1. ordered MnSe0.125Te0.875 [#156], same cell size and shape as Zn8SeTe7: rVV10 density of states within about 0.4 eV of the Fermi level 0.969 states/eV per atom, spin polarisation near the Fermi level -57.61 %, largest spin moment on one atom 4.212 μB
2. ordered Sr0.5Ca0.5Zn2Bi2 [#12]: HSE06 density of states within about 0.4 eV of the Fermi level 0.050 states/eV per atom, highest zone-centre vibration of the computed cell 165.4 cm⁻¹, energy of mixing from CaZn2Bi2 and SrZn2Bi2 in the P-3m1 structure 2.834 meV/atom
3. ordered SnSe0.25Te1.75 [#8], same cell size and shape as Mo4SeTe7: rev-vdW-DF2 density of states within about 0.4 eV of the Fermi level 0.582 states/eV per atom
4. Ti3ZnAl2 [P4/mmm]: OFR2 density of states within about 0.4 eV of the Fermi level 0.882 states/eV per atom